Calculated properties

crystal & system & method & remark & min. d(N–Sn), adsorbate N to surface Sn [angstrom] & min. d(H–Sn), adsorbate H to surface Sn [angstrom] & shortest N-H···O hydrogen bond length, from adsorbate H to acceptor O [angstrom] & largest change in silicon-nitrogen bond length on adsorption [angstrom] & largest change in carbon-nitrogen bond length on adsorption [angstrom] & largest change in silicon-hydrogen bond length on adsorption [angstrom] \\
\hline
SiH2(NHtBu)2 adsorbed on bare rutile SnO2(110) & associative (non-dissociative) adsorption at 0.58 nm⁻² & r2SCAN+rVV10 & at best metastable, as a reacted form is lower in r2SCAN+rVV10 & 2.36 & 2.00 & 1.85 & 0.090 & 0.085 & 0.058 \\